Calculated properties

With r2SCAN, we obtain for a Ga atom (bonded to 5 O; 3.67 Å from the defect) at an O vacancy holding two H (charge 0; as two H on metals; the missing O was bonded to 3 In and 1 Ga; nearest metals Ga at 1.9 Å, In at 2.2 Å, In at 2.3 Å, In at 2.5 Å and In at 3.4 Å) in amorphous In-Ga-O with In:Ga = 2:1 (remark: not checked against measurements; a learned potential made the glass; with the core hole its sign may differ) an initial-state contribution to the Ga 1s binding energy shift from the average over Ga atoms in the defect-free film of -0.31 eV and an initial-state Ga 1s core-level binding energy shift relative to the same atom in the defect-free structure of -0.10 eV.
Calculations on butyltrihydroxysilane adsorbed on clean (110) surface of tungsten (supercell area of 1.13 nm²) with rev-vdW-DF2//r²SCAN+rVV10 (remark: this method missed its lab check on desorption; the adsorbed molecule has a nearly broken bond) yield an adsorption energy for molecular (undissociated) adsorption, negative if favorable of -1.84 eV.
Calculations on the band of the bend of OH bonded to two Hf (the 3rd highest in wavenumber of 3 such; 2 modes per cell) at the reacting site before the step O-H* + SiMe3(NMe2) → O-SiMe3* + HNMe2 on OH-terminated monoclinic HfO<sub>2</sub>(001) (7.6 bridging OH nm⁻²) (simulation cell of 1.1 nm²) with PBEsol (remark: not checked against measurements; less sure, as it couples to atoms that were held) yield an infrared intensity I<sub>⊥</sub> (per cell, field perpendicular to the surface plane) of 46 km/mol.
With HSE06, we obtain for Mg on In's site in bixbyite In2O3 (Ia-3) (charge 0, spin 1/2, on the In site with 6 O at a mean 2.19 Å, about C2 symmetry, nucleus: In with 6 O at 2.12 to 2.24 Å, 4.99 Å from the atom with the most spin, mean of 2 alike) (remark: a lower, rearranged state exists; the isotropic part lacks core polarization) an isotropic part of the ¹¹⁵In hyperfine interaction of -12.8 MHz and a ¹¹⁵In dipolar hyperfine coupling T (A∥ = A<sub>iso</sub> + 2T) of 0.47 MHz.
With PBEsol on HSE06 geometries, we obtain for Ga<sub>i</sub> in indium gallium zinc oxide (InGaZnO<sub>4</sub>) (P2/m) (ordered Ga/Zn rows, net charge +2, S = 1/2 spin state, roughly Cs-symmetric) (remark: this charge is never the stable one) a total spin population on the Ga atoms of 0.14 electrons, a total spin population on the In atoms of 0.18 electrons, a total spin population on the O atoms of 0.63 electrons and a total spin population on the Zn atoms of 0.05 electrons.
With r²SCAN+rVV10, we obtain for a C atom (bonded to H, O and 2 C; one of 3 alike) of gaseous triisopropoxoaluminium (Al(OiPr)3) (in the isolated-molecule limit) a bond distance R(C–H) of 1.10 Å, a bond distance R(C–O) of 1.42 Å and a bond length d(C-C) of 1.52 Å.
Calculations on Ir/Ir(111), single adatom at a B-type step with alternating Ir and Zn edge atoms with r²SCAN+rVV10 (remark: the adatom is metastable, as it's lower once it enters or rearranges the surface; the added element's arrangement is assumed) yield a d(Ir)_min at the bottom of the step of 2.48 Å, a Bader charge at the foot of the step of -0.15 e and an absolute value of the Hirshfeld magnetic moment at the step's foot of 0.24 μ_B.
With r²SCAN+rVV10//rev-vdW-DF2, we obtain for the reaction CH3NH* → CH3N* + H* on Si-terminated Mo3Si(110) (remark: not checked against measurements) an energy change of the surface reaction, each species adsorbed on its own of 0.39 eV.